Calculated properties

| formula | symmetry | case | expt. | functional | remark | hole effective mass (harmonic mean over directions) [m_0] |
|---|---|---|---|---|---|---|
| triclinic GaInTeS5 | P1 | - | - | PBEsol | doubtful | 0.823 |
| cubic barium aluminum niobate | Fm-3m | - | - | HSE06 | doubtful | 1.200 |
| triclinic C10H12As2 | P-1 | - | - | MS-PBEl | doubtful | 4.042 |
| 21R-silicon carbide | - | at 4 GPa | SiC (4H, P63mc) at ambient pressure: hole mass = 1 m_e (density-of-states) | PBEsol | - | 0.632 |